Calculated properties

We ran r²SCAN+rVV10 on ilmenite NaSbO<sub>3</sub>(0001) and found that its surface formation energy is 0.47 J/m2.
We ran r2SCAN on the (110) surface of Rb2Sn2O3 (space group I213) (remark: may be polar) and found that its surface formation energy is 0.51 J/m2.
We ran r²SCAN+D4 on trigonal AlMo<sub>3</sub>Si<sub>2</sub>ON<sub>8</sub>H<sub>3</sub>(10-12) (space group P3m1, trigonal) (remark: may be polar) and found that its surface formation energy is 3.30 J/m2.
When the (100) surface of MgBeSi2P4 (space group I-4) is calculated with r2SCAN, the surface formation energy is 0.96 J/m2.
When rhombohedral TiMnCoNiSb<sub>2</sub>(01-18) (space group R3m, rhombohedral) is calculated with r2SCAN, the surface formation energy is 1.52 J/m2.
We ran r2SCAN on hexagonal Ti<sub>3</sub>Mo<sub>2</sub>GeC<sub>4</sub>(10-13) (space group P6<sub>3</sub>/mmc, hexagonal) and found that its surface formation energy is 2.19 J/m2.
We ran r2SCAN on cubic Ba<sub>2</sub>ZrTaO<sub>6</sub>(110) (space group Fm-3m, cubic) and found that its surface formation energy is 1.49 J/m2.
When orthorhombic La<sub>6</sub>AgSb<sub>5</sub>(151) (space group Cmcm, orthorhombic) is calculated with r2SCAN, the surface formation energy is 0.65 J/m2.
When the (0001) surface of Li2CoO2 (space group P-3m1) is calculated with r²SCAN+U+rVV10, the surface formation energy is 0.68 J/m2.
When the (10-11) surface of IrCu2Zn (space group R3m) is calculated with r2SCAN, the surface formation energy is 1.65 J/m2.
We ran r²SCAN+rVV10 on orthorhombic Cd<sub>3</sub>AsTe<sub>2</sub>(001) (space group Cmc2<sub>1</sub>, orthorhombic) and found that its surface formation energy is 0.24 J/m2.
When monoclinic Y<sub>2</sub>Ti<sub>2</sub>Si<sub>2</sub>O<sub>11</sub>(010) (space group P2<sub>1</sub>/c, monoclinic) is calculated with r2SCAN, the surface formation energy is 1.05 J/m2.
When the (100) surface of Al8Ge (space group I4/mmm) is calculated with r2SCAN, the surface formation energy is 0.91 J/m2.
When rhombohedral RbLaSe<sub>2</sub>(10-17) (space group R-3m, rhombohedral) is calculated with r²SCAN+rVV10, the surface formation energy is 0.49 J/m2.
We ran r2SCAN on triclinic Bi<sub>10</sub>Ge<sub>4</sub>O<sub>23</sub>(310) (space group P1, triclinic) and found that its surface formation energy is 0.59 J/m2.
When monoclinic MgP<sub>2</sub>O<sub>6</sub>(11-1) (space group C2/c, monoclinic) is calculated with r2SCAN, the surface formation energy is 0.83 J/m2.
We ran r²SCAN+rVV10 on trigonal BiSe<sub>2</sub>(10-11) (space group P-3m1, trigonal) and found that its surface formation energy is 0.29 J/m2.
When the (100) surface of Ag2MgSn3Se4S4 (space group C2/m) is calculated with r2SCAN, the surface formation energy is 0.32 J/m2.
We ran r²SCAN+rVV10 on the (11-20) surface of CsTh2As2P (space group P3m1) and found that its surface formation energy is 1.08 J/m2.
We ran r²SCAN+rVV10 on the (0001) surface of InZr2AsTe2 (space group P-3m1) and found that its surface formation energy is 0.31 J/m2.
We ran r2SCAN on rhombohedral Ti<sub>5</sub>C<sub>4</sub>O<sub>2</sub>(0001) (space group R-3m, rhombohedral) and found that its surface formation energy is 0.04 J/m2.
We ran r²SCAN+rVV10 on trigonal GdO(0001) (space group P3m1, trigonal) and found that its surface formation energy is 0.91 J/m2.
We ran r2SCAN on the (0001) surface of ScCuSb (space group R3m) and found that its surface formation energy is 1.34 J/m2.
We ran r²SCAN+rVV10 on trigonal ZrTe<sub>2</sub>(0001) (space group P-3c1, trigonal) and found that its surface formation energy is 0.13 J/m2.